{"formula": "interstitial O in amorphous InGaZnO4 of low density (5.53 g/cm³)", "case": "at a site where it rests at charge 0 as a peroxide ion, with O bonded to Zn at 2.00 Å, In at 2.12 Å, Zn at 2.35 Å, In at 2.64 Å, and O bonded to In at 2.09 Å", "xc": "HSE06 (relaxed in HSE06)", "remark": "a learned potential made the glass; not checked against measurements, and a related check on crystals missed; one site in one model", "charge-state transition level (-1/0) under the CBM [eV]": 1.31, "charge-state transition level (-2/-1) under the CBM [eV]": 1.76, "charge-state transition level (-2/0) referenced to the VBM [eV]": 1.07, "charge-state transition level (-1/0) referenced to the VBM [eV]": 1.29, "charge-state transition level (-2/-1) referenced to the VBM [eV]": 0.85}